DFT results

compound & symmetry & theory & density of states within about 0.4 eV of the Fermi level [states/eV per atom] \\
\hline
trigonal TaSiC₂ & P3m1 & SCAN & 0.387 \\